Computed values

ordered Mg0.25Cd0.75O (P-43m), uniaxially strained by +1.5% along [110] | MACE-MPA-0+D3(BJ) (machine-learned potential) | lowest optical phonon at the zone centre (negative if imaginary) 71.30 cm⁻¹
ZnNiSb (F-43m) | LDA | volume 16.3 Å³ per atom
ordered Zr2In0.5Al0.5 (P-6m2) | PBEsol | elastic constant C33 207.1 GPa | elastic constant C44 52.50 GPa | Drude plasma energy (mean over directions) 3.604 eV | Drude plasma energy (in the basal plane) 2.979 eV | Drude plasma energy (along c) 4.606 eV | resistivity times mean free path, ρλ (mean over directions) 12.42 10⁻¹⁶ Ω m²
HfTaCS (P-6m2) | PET-MAD-S 1.6 (machine-learned potential) (remark: without LO-TO splitting) | highest zone-center phonon frequency 629 cm⁻¹